Au_6/F-TiN(111) (full F layer on the next N sites), most stable structure located, not reacted with the substrate / RPBE (remark: the same calculation in r2SCAN+rVV10 missed its lab check; a larger cell may hold a lower, longer shape; rests on an intact structure that is metastable against reacting with the surface; an idealized termination) / E_frag (4 + 2 atoms, fragments adsorbed) 2.52 eV / E_frag (3 + 3 atoms, fragments adsorbed) 3.33 eV